Computed values

Mn2Al (space group Fmmm); HSE06 (remark: doubtful: a missing or small moment may come from starting with too little spin, or none); volume 11.2 Å^3/atom
Ti2PtPdGa2 (space group P-6m2); HSE06; volume 15.1 Å^3/atom
MoPtAl2 (space group P4/mmm); MS2; volume 14.5 Å^3/atom
Zr2RuIn (space group P4/mmm), at 16 GPa; WC; volume 17.6 Å^3/atom